DFT results

According to DFT-PBEsol, carbon substituting for Si at the coincidence-matched interface of Si-terminated CoSi2(111) and bcc Ta(110) (areal solute density 1/1.22 nm⁻², commensurate 5:8 surface cells, θ = 24.7°, ε(Ta) = 0.5%, -1.5%) (remark: not checked against measurements; an idealized interface, with no sites tried inside the Ta) has a solute segregation energy to the energetically preferred site from a substitutional site in bulk CoSi2 (negative if bound) of -1.96 eV.
At the DFT (r2SCAN) level, Cl_Co at the Si-terminated CoSi2(111)/Si-terminated 3C-SiC(111) coincidence interface (substituting at the most open Co lattice site, areal density one solute per 1.10 nm², 9:13 cell matching, rotation angle 13.9°, SiC in-plane strains of 1.5% and 1.5%) (remark: not checked against measurements; an idealized interface, with no sites tried inside the SiC; a lower, rearranged form isn't counted; the solute relaxes over 1 Å off that site) shows an energy change on moving the solute from a substitutional site in bulk CoSi2 to the segregation site of -0.16 eV.